{"formula": "rock salt MgO", "case": "N_{O}–V_{O}, charge +2, spin 1/2, about C2 symmetry, nucleus: Mg with 4 O at 1.96 to 2.09 Å and 1 N at 2.07 Å, 2.07 Å from the atom with the most spin, mean of 2 alike", "xc": "PBEsol on HSE06 geometries", "remark": "the isotropic part lacks core polarization", "isotropic ²⁵Mg hyperfine coupling a [MHz]": 4.27, "axial ²⁵Mg hyperfine coupling b (A∥ = a + 2b) [MHz]": -0.23}